{"compound": "CsRbSiSeS2", "space_group": "C2/m", "method": "r²SCAN+rVV10", "me* (DOS) [mₑ]": 1.8, "300 K effective density of conduction-band states NC [per cm³]": 5.8e+19, "energy of the next conduction band above the lowest one [eV]": 0.52, "hole eff. mass [mₑ]": 1.8, "mdh* [mₑ]": 2.1, "effective valence band density of states (300 K) [per cm³]": 7.6e+19}
{"compound": "FrAgNpSe3", "space_group": "Cmcm", "method": "r²SCAN+rVV10", "me* (DOS) [mₑ]": 7.5, "300 K effective density of conduction-band states NC [per cm³]": 5.2e+20, "separation between the lowest conduction band and the next one of the same spin [eV]": 0.00, "hole eff. mass [mₑ]": 2.5, "mdh* [mₑ]": 3.0, "effective valence band density of states (300 K) [per cm³]": 1.3e+20}
{"compound": "BaBi2Mo4O16", "space_group": "C2/c", "method": "DFT (r2SCAN)", "me* (DOS) [mₑ]": 6.8, "300 K effective density of conduction-band states NC [per cm³]": 4.5e+20, "energy of the next conduction band above the lowest one [eV]": 0.00, "hole eff. mass [mₑ]": 2.4, "mdh* [mₑ]": 4.8, "effective valence band density of states (300 K) [per cm³]": 2.7e+20}
{"compound": "LiAg2CuBr4", "space_group": "Pmn2_1", "method": "r²SCAN+rVV10", "me* (DOS) [mₑ]": 0.28, "300 K effective density of conduction-band states NC [per cm³]": 3.8e+18, "energy of the next conduction band above the lowest one [eV]": 1.80, "hole eff. mass [mₑ]": 4.4, "mdh* [mₑ]": 5.4, "effective valence band density of states (300 K) [per cm³]": 3.1e+20}
{"compound": "CaZn2As2", "space_group": "P-3m1", "method": "DFT (r2SCAN)", "me* (DOS) [mₑ]": 0.40, "300 K effective density of conduction-band states NC [per cm³]": 6.4e+18, "energy of the next conduction band above the lowest one [eV]": 0.67, "hole eff. mass [mₑ]": 0.34, "mdh* [mₑ]": 0.63, "effective valence band density of states (300 K) [per cm³]": 1.3e+19}
{"compound": "B3AsO6", "space_group": "C2", "method": "DFT (r2SCAN)", "me* (DOS) [mₑ]": 1.6, "300 K effective density of conduction-band states NC [per cm³]": 4.9e+19, "energy of the next conduction band above the lowest one [eV]": 1.28, "hole eff. mass [mₑ]": 3.6, "mdh* [mₑ]": 4.1, "effective valence band density of states (300 K) [per cm³]": 2.1e+20}
{"compound": "ordered Rb0.5Na0.5Br", "space_group": "R-3m", "method": "r²SCAN+rVV10", "me* (DOS) [mₑ]": 0.36, "300 K effective density of conduction-band states NC [per cm³]": 5.4e+18, "energy of the next conduction band above the lowest one [eV]": 2.02, "hole eff. mass [mₑ]": 3.3, "mdh* [mₑ]": 4.2, "effective valence band density of states (300 K) [per cm³]": 2.2e+20}
{"compound": "RaTi(BO3)2", "space_group": "R-3m", "method": "DFT (r2SCAN)", "me* (DOS) [mₑ]": 4.7, "300 K effective density of conduction-band states NC [per cm³]": 2.5e+20, "energy of the next conduction band above the lowest one [eV]": 0.33, "hole eff. mass [mₑ]": 1.6, "mdh* [mₑ]": 2.2, "effective valence band density of states (300 K) [per cm³]": 8.3e+19}